With SevenNet-l3i5 (machine-learned potential), we obtain for the neutral O self-interstitial (Oᵢ) in YScSi₂O₇ (C2) (33-atom cell, from the pure elements) a defect formation energy of 1.9 eV.
With DFT-LDA, we obtain for In3GaTe2Se2 (P3m1) a calculated gap between filled and empty levels of 0.071 eV.
With rev-vdW-DF2, we obtain for a neutral Se-on-S antisite (site 4 of 5) in WMo3S5Se3 (Cm) (24-atom cell, from the pure elements) (remark: doubtful: it includes the strain energy of another functional's geometry) a defect formation energy of 0.8 eV.
With EAM (force field), we obtain for FeCoNi (P3m1) a volume of 11 Å³ per atom.
Calculations on the (110) surface of SnHfO₄ (I4₁md) (9.7 Å film) with DFT-LDA yield an electron affinity of 5.8 eV.
With GGA-PBE, we obtain for ordered Al₀.₅In₀.₅N (Cm) (remark: doubtful) a static permittivity of 11.
Calculations on a neutral missing Se atom (V_Se) in Cd₃SeTe₂ (P6₃mc) (36-atom cell, from the pure elements) with RPBE (remark: doubtful: it includes the strain energy of another functional's geometry) yield a defect formation energy of 2.4 eV.
With GGA-PBEsol, we obtain for In₄NPAs₂ (R3m) an energy of formation of 0.0 eV per atom.
With GGA-PBEsol, we obtain for ordered Ga₀.₄Al₀.₆P₀.₈As₀.₂ (Cm) a lattice constant a of 6.738 Å, a lattice constant b of 3.891 Å and a lattice constant c of 16.03 Å.
With r2SCAN meta-GGA, we obtain for α-Ta₂C (P-3m1) (remark: doubtful) a mean Fermi velocity of 4.548 10⁵ m/s.
Calculations on the (110) surface of CsCl-type IrGa (4.3 Å film) with GGA-PBE yield a calculated band gap of 0.0 eV.
With GGA-PBEsol, we obtain for a neutral missing Ge atom (V_Ge) (site 2 of 5) in ordered Si₀.₅Ge₀.₅ (Cm) (30-atom cell) a calculated gap between filled and empty levels of 0.000 eV.
Calculations on a (100) slab of Mg₅ZnO₆ (about 13 Å thick, with Sn for the outermost Mg) with WC yield an ionization potential of 4.8 eV.
With PBE+D3(BJ), we obtain for a 2D sheet of WSSe (R3m) (2 layers) (remark: doubtful) an ionization potential of 4.3 eV.
With PET-OMAD-S+D3(BJ) (machine-learned potential), we obtain for a 2D sheet of InS (P-6m2) (3 layers) a cleavage energy of 0.5 J/m².
With DFT-LDA, we obtain for 1T-SnS₂ a calculated smallest direct gap of 1.680 eV. Experimentally, it has a smallest direct gap of 2.88 eV (CdI2 type, single crystal, forbidden direct transitions, optical absorption).
Calculations on the (11-20) surface of ordered In₀.₄Ga₀.₂Al₀.₄As (R3m) (8.4 Å film) with GGA-PBE yield an electron affinity of 3.9 eV.
With GGA-PBE, we obtain for YGaAlN₃ (Cc) a calculated band gap of 2.5 eV.
Calculations on HfWTi₂O₈ (Cmm2) with GGA-PBEsol yield a density of states within about 0.4 eV of the Fermi level of 0.417 states/eV per atom and a spin polarisation near the Fermi level of 28.46 %.
Calculations on As substituting for Si (As_Si) (14-fold site) in TiTaSi₄ (F222) (1 in 24) with GGA-PBEsol yield a density of states within about 0.4 eV of the Fermi level of 0.294 states/eV per atom.
Calculations on F substituting for O (F_O) in rutile HfO₂ (12.5% F) with GGA-PBE (remark: doubtful: the moment doesn't fit the electron count, so bands are partly filled on this k-mesh) yield a calculated widest gap near the Fermi level of 3.707 eV and a calculated gap between filled and empty levels of 0.000 eV. When undoped HfO2 (phase not stated) is measured, the band gap is 5.8 eV (approximate value).
With GGA-PBE, we obtain for the (010) surface of ZrGeO₄ (Cmmm) (10.0 Å film) an ionization potential of 7.0 eV.
Calculations on CrMn2Te3 (P-1) with GGA-PBEsol yield a lattice constant a of 3.981 Å, a lattice constant b of 6.109 Å and a lattice constant c of 10.53 Å.
With PET-OMat-S (machine-learned potential), we obtain for a neutral S antisite on the Te site (S_Te) in Hg₃S₂Te (P3m1) (24-atom cell, from the pure elements) a defect formation energy of 0.0 eV.